{"compound": "InP", "system": "Gd-on-In substitution (Gd_In), charge state 0, 1×10²⁰ defects per cm³", "method": "PBEsol (partly with r2SCAN force constants) + T-matrix and Boltzmann transport", "remark": "the same calculation in r2SCAN missed its lab check", "average phonon-defect scattering rate at 0.5 THz due to the mass difference only [ns⁻¹]": 0.0088, "average phonon-defect scattering rate at 1 THz due to the mass difference only [ns⁻¹]": 0.26, "average phonon-defect scattering rate at 1.5 THz due to the mass difference only [ns⁻¹]": 6.2, "average phonon-defect scattering rate at 2 THz due to the mass difference only [ns⁻¹]": 8.8, "average phonon-defect scattering rate at 3 THz due to the mass difference only [ns⁻¹]": 0.90}
{"compound": "wurtzite AlN", "space_group": "P63mc", "system": "Ge on Al's site, charge -1, no free-carrier scattering, 1e20 defects/cm³", "method": "r2SCAN + T-matrix and Boltzmann transport", "remark": "this method missed its lab check on dopants that give free carriers", "average phonon-defect scattering rate at 2 THz due to the mass difference only [ns⁻¹]": 0.38, "average phonon-defect scattering rate at 3 THz due to the mass difference only [ns⁻¹]": 2.5, "average phonon-defect scattering rate at 4 THz due to the mass difference only [ns⁻¹]": 13, "average phonon-defect scattering rate at 6 THz due to the mass difference only [ns⁻¹]": 160, "average phonon-defect scattering rate at 8 THz due to the mass difference only [ns⁻¹]": 60, "average phonon-defect scattering rate at 12 THz due to the mass difference only [ns⁻¹]": 55}